Computed values

[r²SCAN] CaMg5Sn2 (space group Immm): volume = 25.6 Å³ per atom
[r2SCAN+rVV10] C18H20CoN4O6 (space group P-1, no. 2): volume = 8.9 Å³ per atom
[r²SCAN] ordered BaMg0.8Zn0.2 (space group P4/mmm, no. 123): volume = 40.2 Å³ per atom
[r2SCAN+U] PaHfMoO6 (space group P-31c, no. 163): volume = 13.1 Å³ per atom